DFT results

According to r²SCAN+U, the (1 1 1) cubic Y$_2$O$_3$ surface [Ia$\bar{3}$, #206] (remark: with the NH3 split) has an adsorption energy of NH3 on a metal or metalloid ion of -1.35 eV.

At the r2SCAN level, AlSr$_3$Ge$_2$ [C2/m, #12] shows a bulk modulus of 33 GPa.

According to r²SCAN+rVV10, Ba$_6$Rb$_2$Sb$_5$HO [I4/mcm, #140] has an energy of formation of -1.30 eV per atom.

At the r2SCAN level, ReTiHf [P4/nmm, #129] shows a volume of 17.7 Å³ per atom.

At the r2SCAN level, the (1 2 1) perovskite VYO$_3$ surface [Pnma, #62] (remark: on (121), O next to V and Y, H to O) shows an energy of H2O's fragments side by side in the try's functional of -1.56 eV.

According to r2SCAN, InNdO$_3$ [Pnma, #62] has an energy of formation of -2.77 eV per atom.

According to r²SCAN+rVV10, with faces that a learned potential relaxed and DFT didn't, Au$_3$F$_8$ [P2$_1$/c, #14] has a formation energy of a 5 nm particle, from slabs that a learned potential relaxed and DFT didn't of -1.104 eV per atom.

According to optB86b-vdW, tetradymite-type Sb2Te2Se [R-3m] has a density of 6.22 g/cm³ and an energy above competing phases of -10 meV/atom.

At the r²SCANh level, PtSe [P4$_2$/mmc, #131] shows a theoretical band gap of 0.83 eV.

According to r2SCAN, Nb$_2$MgB$_6$ [P6/mmm, #191] has a bulk modulus of 226 GPa.

At the r²SCAN+U level, SnCo$_{16}$Ca$_3$O$_{32}$ [R3m, #160] shows a bulk modulus of 115 GPa.

At the r²SCAN+rVV10 level, Ba$_3$P$_2$Se$_4$O$_4$ [P$\bar{1}$, #2] shows a bulk modulus of 40 GPa.